Nb2Ti3N6 (P-3m1), (0001) facet; PET-MAD, on structures that it relaxed and DFT didn't (remark: on (0001), O nearest to Nb, H to N); barrier to splitting adsorbed H2O by a learned potential, which relaxed the structures 0.02 eV
anatase-type ZrO2, (1 0 1) facet; PET-MAD, on structures that it relaxed and DFT didn't (remark: on (101), O next to Zr, H to O and Zr); barrier to splitting adsorbed H2O by a learned potential, which relaxed the structures 0.36 eV; transition-state energy for splitting H2O by a learned potential, which relaxed the structures -0.49 eV
Hf6Sc5N12 (P-3m1), (0001) facet; PET-MAD, on structures that it relaxed and DFT didn't (remark: on (0001), O next to Hf, H to Hf and N); barrier to splitting adsorbed H2O by a learned potential, which relaxed the structures 0.18 eV; transition-state energy for splitting H2O by a learned potential, which relaxed the structures -0.26 eV
Pt2CuO3 (P2/m), (1 1 -2) facet; PET-MAD, on structures that it relaxed and DFT didn't (remark: on (11−2), O next to Pt, H to O and Pt); barrier to splitting adsorbed H2O by a learned potential, which relaxed the structures 0.44 eV; transition-state energy for splitting H2O by a learned potential, which relaxed the structures -0.77 eV
CsSc3O5 (Cmcm), (010) surface; PET-MAD, on structures that it relaxed and DFT didn't (remark: on (010), O next to Cs and Sc, H to Cs, O and Sc); barrier to splitting adsorbed H2O by a learned potential, which relaxed the structures 0.86 eV; transition-state energy for splitting H2O by a learned potential, which relaxed the structures -0.16 eV
Ir8Ge7B (Pm), (0 1 2) facet; PET-MAD, on structures that it relaxed and DFT didn't (remark: on the Ge3B side of (012), O next to B, H to Ir); barrier to splitting adsorbed H2O by a learned potential, which relaxed the structures 0.11 eV; transition-state energy for splitting H2O by a learned potential, which relaxed the structures -0.34 eV; energy of H2O's fragments side by side by a learned potential, which relaxed the structures -1.63 eV